DFT results

DFT (LDA) gives Al3Ni2Ru4Ti2Si (I4mm) (remark: doubtful: it includes the strain energy of another functional's geometry) a mixing enthalpy with respect to P4mm TiRu2NiAl2 and P4mm TiRu2NiSi2 of -23.12 meV per atom.